Computed values

Within r2SCAN-D4//PBE0-D3(BJ), the gas-phase reaction IrCp(vtms)(CO) → IrCp(CO) + SiMe3(vinyl) (vtms: vinyltrimethylsilane) (remark: not checked against measurements; a ground state's spin is unsure) is found to have a bond dissociation enthalpy at 298 K of 250.7 kJ/mol.